First-principles data

When neutral As on the Ga site (site 1 of 4) in Ga$_{9}$NAs$_{8}$ (No. 157) (36-atom supercell, referenced to the pure elements) is calculated with DFT-r2SCAN, the defect formation enthalpy ΔH$_{f}$ is 1.70 eV. When neutral interstitial Sr in Cs$_{2}$SrCdCl$_{6}$ (No. 225) (30-atom supercell, referenced to the pure elements) is calculated with DFT (LDA) (remark: doubtful: it includes the strain energy of another functional's geometry), the defect formation enthalpy ΔH$_{f}$ is 0.94 eV. We ran DFT (LDA) on a neutral missing C atom (site 3 of 7) in Zr$_{3}$Ta$_{4}$C$_{7}$ (No. 1) (42-atom supercell, referenced to the pure elements) (remark: doubtful: it includes the strain energy of another functional's geometry) and found that its defect formation enthalpy ΔH$_{f}$ is 0.64 eV. We ran PET-OMat-S (machine-learned potential) on the neutral B interstitial in Ti$_{2}$MnPd$_{9}$ (No. 123) (48-atom supercell, referenced to the pure elements) and found that its defect formation enthalpy ΔH$_{f}$ is 0.04 eV. When neutral P on the In site (site 2 of 4) in In$_{4}$Al$_{3}$P$_{6}$As (No. 160) (42-atom supercell, referenced to the pure elements) is calculated with DFT-r2SCAN, the defect formation enthalpy ΔH$_{f}$ is 2.65 eV. We ran DFT-HSE06 on neutral As on the P site (site 2 of 2) in In$_{3}$PAsSb (No. 25) (24-atom supercell, referenced to the pure elements) (remark: doubtful: it includes the strain energy of another functional's geometry) and found that its defect formation enthalpy ΔH$_{f}$ is -0.16 eV. We ran PET-OMat-S (machine-learned potential) on a neutral missing Ti atom (site 4 of 4) in ZrNbTi$_{6}$Si$_{8}$ (No. 10) (32-atom supercell, referenced to the pure elements) and found that its defect formation enthalpy ΔH$_{f}$ is 2.08 eV. We ran PBEsol+D3(BJ) on a neutral missing Cu atom in Li$_{2}$CuAs (No. 164) (32-atom supercell, referenced to the pure elements) (remark: doubtful: it includes the strain energy of another functional's geometry) and found that its defect formation enthalpy ΔH$_{f}$ is 0.52 eV. When a neutral Zn vacancy in BaZnAl3 (I4mm) (45-atom cell, from the pure elements) is calculated with DFT-PBEsol, the defect formation enthalpy ΔH$_{f}$ is 1.49 eV. When a neutral missing P atom in Al$_{3}$PAs$_{2}$ (No. 5) (48-atom supercell, referenced to the pure elements) is calculated with DFT-PBEsol, the defect formation enthalpy ΔH$_{f}$ is 4.04 eV. When a neutral N vacancy (site 2 of 2) in Al2NP (P3m1) (32-atom cell, from the pure elements) is calculated with MACE-MPA-0 (machine-learned potential), the defect formation enthalpy ΔH$_{f}$ is 4.16 eV. We ran TM on neutral Pb on the Sn site (site 1 of 2) in PbSnSe$_{2}$ (No. 2) (24-atom supercell, referenced to the pure elements) (remark: doubtful: it includes the strain energy of another functional's geometry) and found that its defect formation enthalpy ΔH$_{f}$ is -0.17 eV. We ran DFT-r2SCAN on a neutral missing vanadium atom (site 2 of 4) in Hf$_{3}$V$_{8}$Mo (No. 8) (36-atom supercell, referenced to the pure elements) and found that its defect formation enthalpy ΔH$_{f}$ is 2.28 eV. We ran DFT-PBEsol on neutral Zr on the In site in Zr$_{3}$InCN (No. 164) (36-atom supercell, referenced to the pure elements) and found that its defect formation enthalpy ΔH$_{f}$ is 1.25 eV. We ran DFT-r2SCAN on a neutral missing Rh atom in BaRh$_{2}$B$_{2}$ (No. 139) (25-atom supercell, referenced to the pure elements) and found that its defect formation enthalpy ΔH$_{f}$ is 3.91 eV. We ran DFT-HSE06 on neutral Zr on the Ru site (14-fold site) in ZrV$_{4}$Ru$_{5}$ (No. 123) (40-atom supercell, referenced to the pure elements) (remark: doubtful: it includes the strain energy of another functional's geometry) and found that its defect formation enthalpy ΔH$_{f}$ is 0.93 eV.